Calculated properties

- K3NaNb4O12 (Im-3m): AM05 (remark: doubtful: it includes the strain energy of another functional's geometry) energy of mixing from KNbO3 and NaNbO3 in the Pm-3m structure 0.942 meV/atom